Computed values

formula & symmetry & system & functional & remark & result \\
\hline
Pb2TiSnO6 & P4mm & - & DFT-PBEsol & - & directional harmonic mean hole mass ⟨1/m$_{h}$*⟩⁻¹ 0.659 m_0 \\
SnHf$_{2}$GeO$_{8}$ & Cmmm & (001) biaxial strain, ε = +0.5% & DFT-PBEsol & - & directional harmonic mean hole mass ⟨1/m$_{h}$*⟩⁻¹ 1.741 m_0; strain-induced change in total energy 0.532 meV/atom; mean in-plane normal stress in the tension-positive convention 1.814 GPa \\
bismuth bromide & P6$_{3}$22 & (0001) biaxial strain, ε = -4.5% & rev-vdW-DF2 & - & directional harmonic mean hole mass ⟨1/m$_{h}$*⟩⁻¹ 3.538 m_0; strain-induced change in total energy 17.10 meV/atom; mean in-plane normal stress in the tension-positive convention -1.930 GPa \\
SnHfCd$_{4}$O$_{8}$ & P2/m & under 7.5 GPa pressure & TPSS & doubtful & directional harmonic mean hole mass ⟨1/m$_{h}$*⟩⁻¹ 2.019 m_0 \\